DFT results

Compound; Space group; Functional; Remark; Calculated band-gap energy (incl. SOC) [eV]
Au1 La6 Te2; P-62m; r2SCAN+rVV10; -; 0.00
Er2 In3 Sc1 Te6; C2/m; r2SCAN+rVV10; 4f levels left out; 0.00
Tl5Mg3Br12; P-62m; r2SCAN+rVV10; -; 0.00
Ti2W2Mn; I4/mmm; r2SCAN; -; 0.00
Sr2PdSn6; P-3m1; r2SCAN; -; 0.00
S3 Sb1 Ti1; Pnma; r2SCAN+rVV10; -; 0.00
Mg2 Pt1 Sn1 Sr1; I4mm; r2SCAN; -; 0.00
F7 Hg12 Sn1; P1; r2SCAN+rVV10; -; 0.00
Mg4Au5Bi; P4/mmm; HSE06; -; 0.00
Bi1 Y2; Pnma; r2SCAN+rVV10; -; 0.00
Mo1 Nb3 W4; P4/mmm; r2SCAN; -; 0.00
CrFeIr2; Pmmm; r2SCAN; -; 0.00